DFT results

At the HSE level, monoclinic K2PbI4 in C2/m, #12 shows a mean distance from K to its 8 nearest neighbours of 3.717 Å.

At the r²SCAN level, monoclinic RbKN2F in C2/m, #12 shows a mean distance from K to its 8 nearest neighbours of 2.863 Å and a mean distance from Rb to its 8 nearest neighbours of 2.943 Å.